We ran rev-vdW-DF2 on TaTiSe2Te2 (#156) and found that its density of states within about 0.2 eV of the Fermi energy is 0.681 states/eV per atom.
We ran DFT-PBEsol on Ag3Sb (#187) (-1% biaxial strain in the (0001) plane) (remark: doubtful) and found that its density of states within about 0.2 eV of the Fermi energy is 0.327 states/eV per atom and its mean Fermi velocity ⟨vF⟩ is 10.12 10⁵ m/s.
When In2AlNSb2 (#119) is calculated with SCAN, the density of states within about 0.2 eV of the Fermi energy is 0.303 states/eV per atom.
We ran WC on Cu3GaN (Pm-3m) and found that its density of states within about 0.2 eV of the Fermi energy is 0.374 states/eV per atom.
When SiC (#156) is calculated with DFT-PBE, the density of states within about 0.2 eV of the Fermi energy is 0.224 states/eV per atom.
When Au5Cu (R32) is calculated with PBE+D3(BJ), the density of states within about 0.2 eV of the Fermi energy is 0.319 states/eV per atom.
We ran DFT-PBE on La2FeAlO6 (#123) and found that its density of states within about 0.2 eV of the Fermi energy is 0.274 states/eV per atom and its electron spin polarization in an energy window around EF is -57.40 %.
We ran DFT-PBEsol on ZrYAg6 (#166) and found that its density of states within about 0.2 eV of the Fermi energy is 0.771 states/eV per atom.